DFT results

At the ωB97M-V//ωB97X-D3(BJ) level, gaseous LaCp2H (name: bis(cyclopentadienyl)hydridolanthanum) shows a proportion of La 5d character in the extra electron's orbital in the optimised anion structure of 40 %, a proportion of La 6s character in the extra electron's orbital in the optimised anion structure of 28 %, a proportion of C 2p character in the extra electron's orbital in the optimised anion structure of 8 %, a portion of the geometry-optimised anion's extra-electron orbital falling outside the shells occupied in the free atoms of 23 % and a r_rms (added-electron orbital, anion at its optimized geometry) of 3.0 Å.